hydroxylated monoclinic HfO2(-111), with 2.3 terminal OH and 2.3 bridging OH per nm², reaction O-Zr(NMe2)3* + H2O → O-Zr(NMe2)2(OH)* + HNMe2 (co-reactant's ligand exchange; following O-H* + Zr(NMe2)4 → O-Zr(NMe2)3* + HNMe2; the grafted Zr is bonded to two O of the surface), 1.31 nm² cell
functional: transition-state theory on ωB97M-V//r2SCAN+rVV10
remark: r2SCAN+rVV10 missed its lab check on barriers; the barrier may be largely the molecule's release from another site
log10 of the rate of crossing the barrier in s⁻¹ (from the gas at 1 Torr, per free site, 300 °C): 0.3
log10 of the rate of crossing the barrier in s⁻¹ (from the gas at 1 Torr, per free site, 400 °C): 0.5
log10 of the rate constant of crossing the barrier in s⁻¹ (from the adsorbed state, 100 °C): -6.2
log10 of the rate constant of crossing the barrier in s⁻¹ (from the adsorbed state, 200 °C): -2.2
log10 of the rate constant of crossing the barrier in s⁻¹ (from the adsorbed state, 300 °C): 0.4
log10 of the rate constant of crossing the barrier in s⁻¹ (from the adsorbed state, 400 °C): 2.3